crystal	space group	theory	result
cubic Laves phase Ir₂Y	-	DFT-r2SCAN	absorptive part of the interband relative permittivity at 0.5 eV 80; absorptive part of the interband relative permittivity at 0.75 eV 75; absorptive part of the interband relative permittivity at 1 eV 63; absorptive part of the interband relative permittivity at 1.25 eV 50; absorptive part of the interband relative permittivity at 1.5 eV 42; absorptive part of the interband relative permittivity at 2 eV 38
In₅Hf₂	P4/mbm, No. 127	DFT-r2SCAN	absorptive part of the interband relative permittivity at 0.5 eV 61; absorptive part of the interband relative permittivity at 0.75 eV 40; absorptive part of the interband relative permittivity at 1 eV 40; absorptive part of the interband relative permittivity at 1.25 eV 31; absorptive part of the interband relative permittivity at 1.5 eV 29; absorptive part of the interband relative permittivity at 2 eV 21
SnNi₂Mg₂	Immm, No. 71	DFT-r2SCAN	absorptive part of the interband relative permittivity at 0.5 eV 81; absorptive part of the interband relative permittivity at 0.75 eV 19; absorptive part of the interband relative permittivity at 1 eV 15; absorptive part of the interband relative permittivity at 1.25 eV 21; absorptive part of the interband relative permittivity at 1.5 eV 16; absorptive part of the interband relative permittivity at 2 eV 14
AuTi	P4/mmm, No. 123	DFT-r2SCAN	absorptive part of the interband relative permittivity at 3 eV 9.3; absorptive part of the interband relative permittivity at 5 eV 10
Cd₂Er	P6/mmm, No. 191	DFT-r2SCAN	absorptive part of the interband relative permittivity at 3 eV 12; absorptive part of the interband relative permittivity at 5 eV 6.3
Ni4Cu3Ge	Pmma	DFT-r2SCAN	absorptive part of the interband relative permittivity at 3 eV 9.8; absorptive part of the interband relative permittivity at 5 eV 7.1
NiAcSi₃	I4mm, No. 107	DFT-r2SCAN	absorptive part of the interband relative permittivity at 3 eV 20; absorptive part of the interband relative permittivity at 5 eV 11
NbScSb	I4/mmm, No. 139	DFT-r2SCAN	absorptive part of the interband relative permittivity at 3 eV 9.6; absorptive part of the interband relative permittivity at 5 eV 8.7
Pt₆Mg₈Sb	R3̄, No. 148	DFT-r2SCAN	absorptive part of the interband relative permittivity at 3 eV 8.8; absorptive part of the interband relative permittivity at 5 eV 4.5
Mg2PdAg5	Pbam	DFT-r2SCAN	absorptive part of the interband relative permittivity at 0.5 eV 104; absorptive part of the interband relative permittivity at 0.75 eV 26; absorptive part of the interband relative permittivity at 1 eV 12; absorptive part of the interband relative permittivity at 1.25 eV 7.4; absorptive part of the interband relative permittivity at 1.5 eV 5.3; absorptive part of the interband relative permittivity at 2 eV 3.6
Y2NiP2	P63/mmc	DFT-r2SCAN	absorptive part of the interband relative permittivity at 0.5 eV 8.2; absorptive part of the interband relative permittivity at 0.75 eV 5.4; absorptive part of the interband relative permittivity at 1 eV 12; absorptive part of the interband relative permittivity at 1.25 eV 19; absorptive part of the interband relative permittivity at 1.5 eV 13; absorptive part of the interband relative permittivity at 2 eV 9.7
Sc4CoCu2Zn	R-3m	DFT-r2SCAN	absorptive part of the interband relative permittivity at 0.5 eV 99; absorptive part of the interband relative permittivity at 0.75 eV 40; absorptive part of the interband relative permittivity at 1 eV 22; absorptive part of the interband relative permittivity at 1.25 eV 10; absorptive part of the interband relative permittivity at 1.5 eV 9.6; absorptive part of the interband relative permittivity at 2 eV 11
NiLaGe₃	Cmmm, No. 65	DFT-r2SCAN	absorptive part of the interband relative permittivity at 3 eV 14; absorptive part of the interband relative permittivity at 5 eV 11
Pd₃Te₂	R32, No. 155	DFT-r2SCAN	absorptive part of the interband relative permittivity at 3 eV 6.8; absorptive part of the interband relative permittivity at 5 eV 6.4
Y4PtS3	Cmmm	DFT-r2SCAN	absorptive part of the interband relative permittivity at 3 eV 4.8; absorptive part of the interband relative permittivity at 5 eV 5.4
Zn₂AuRhBa₄	P6̄m2, No. 187	r2SCAN+rVV10	absorptive part of the interband relative permittivity at 3 eV 5.4; absorptive part of the interband relative permittivity at 5 eV 2.9
Ag₅Pt₂Ba₄	P2/m, No. 10	DFT-r2SCAN	absorptive part of the interband relative permittivity at 0.5 eV 33; absorptive part of the interband relative permittivity at 0.75 eV 32; absorptive part of the interband relative permittivity at 1 eV 17; absorptive part of the interband relative permittivity at 1.25 eV 17; absorptive part of the interband relative permittivity at 1.5 eV 15; absorptive part of the interband relative permittivity at 2 eV 11
tulameenite (CuPt₂Fe)	-	DFT-r2SCAN	absorptive part of the interband relative permittivity at 0.5 eV 22; absorptive part of the interband relative permittivity at 0.75 eV 34; absorptive part of the interband relative permittivity at 1 eV 30; absorptive part of the interband relative permittivity at 1.25 eV 29; absorptive part of the interband relative permittivity at 1.5 eV 35; absorptive part of the interband relative permittivity at 2 eV 26
AlZn₂Ag₉	P4/mmm, No. 123	DFT-r2SCAN	absorptive part of the interband relative permittivity at 3 eV 4.1; absorptive part of the interband relative permittivity at 5 eV 3.8
Cu₂Pt₅Y₃	P4/mbm, No. 127	DFT-r2SCAN	absorptive part of the interband relative permittivity at 0.5 eV 86; absorptive part of the interband relative permittivity at 0.75 eV 64; absorptive part of the interband relative permittivity at 1 eV 42; absorptive part of the interband relative permittivity at 1.25 eV 28; absorptive part of the interband relative permittivity at 1.5 eV 26; absorptive part of the interband relative permittivity at 2 eV 17
Ga₄AgBa₃	Pmmn, No. 59	DFT-r2SCAN	absorptive part of the interband relative permittivity at 3 eV 12; absorptive part of the interband relative permittivity at 5 eV 5.1
SnZn₅La₂	Cmcm, No. 63	DFT-r2SCAN	absorptive part of the interband relative permittivity at 3 eV 14; absorptive part of the interband relative permittivity at 5 eV 8.1
Zr₈N₇	C2/m, No. 12	DFT-r2SCAN	absorptive part of the interband relative permittivity at 3 eV 5.1; absorptive part of the interband relative permittivity at 5 eV 4.7
Zn₂Pt₉Zr	P4/mmm, No. 123	DFT-r2SCAN	absorptive part of the interband relative permittivity at 0.5 eV 52; absorptive part of the interband relative permittivity at 0.75 eV 44; absorptive part of the interband relative permittivity at 1 eV 40; absorptive part of the interband relative permittivity at 1.25 eV 29; absorptive part of the interband relative permittivity at 1.5 eV 23; absorptive part of the interband relative permittivity at 2 eV 31
Heusler Co₂MnTi	-	DFT-r2SCAN	absorptive part of the interband relative permittivity at 0.5 eV 41; absorptive part of the interband relative permittivity at 0.75 eV 18; absorptive part of the interband relative permittivity at 1 eV 11; absorptive part of the interband relative permittivity at 1.25 eV 13; absorptive part of the interband relative permittivity at 1.5 eV 15; absorptive part of the interband relative permittivity at 2 eV 28
HfScY	Cmcm, No. 63	DFT-r2SCAN	absorptive part of the interband relative permittivity at 0.5 eV 53; absorptive part of the interband relative permittivity at 0.75 eV 40; absorptive part of the interband relative permittivity at 1 eV 30; absorptive part of the interband relative permittivity at 1.25 eV 29; absorptive part of the interband relative permittivity at 1.5 eV 22; absorptive part of the interband relative permittivity at 2 eV 21
D019 Rh₃Mo	-	DFT-r2SCAN	absorptive part of the interband relative permittivity at 3 eV 36; absorptive part of the interband relative permittivity at 5 eV 8.1
AuP2	Cmmm	DFT-r2SCAN	absorptive part of the interband relative permittivity at 0.5 eV 5.6; absorptive part of the interband relative permittivity at 0.75 eV 7.7; absorptive part of the interband relative permittivity at 1 eV 10; absorptive part of the interband relative permittivity at 1.25 eV 11; absorptive part of the interband relative permittivity at 1.5 eV 12; absorptive part of the interband relative permittivity at 2 eV 9.6
Ti₃RhTe₆	R3̄, No. 148	DFT-r2SCAN	absorptive part of the interband relative permittivity at 3 eV 13; absorptive part of the interband relative permittivity at 5 eV 7.6
Nb2Pt9Ga	P4/mmm	DFT-r2SCAN	absorptive part of the interband relative permittivity at 0.5 eV 37; absorptive part of the interband relative permittivity at 0.75 eV 31; absorptive part of the interband relative permittivity at 1 eV 46; absorptive part of the interband relative permittivity at 1.25 eV 38; absorptive part of the interband relative permittivity at 1.5 eV 32; absorptive part of the interband relative permittivity at 2 eV 31
ZrLiSe₂	P3̄m1, No. 164	DFT-r2SCAN	absorptive part of the interband relative permittivity at 0.5 eV 0.32; absorptive part of the interband relative permittivity at 0.75 eV 1.6; absorptive part of the interband relative permittivity at 1 eV 1.4; absorptive part of the interband relative permittivity at 1.25 eV 0.93; absorptive part of the interband relative permittivity at 1.5 eV 0.65; absorptive part of the interband relative permittivity at 2 eV 2.0
InCu₂Ba₅	I4/mcm, No. 140	DFT-r2SCAN	absorptive part of the interband relative permittivity at 3 eV 5.0; absorptive part of the interband relative permittivity at 5 eV 3.1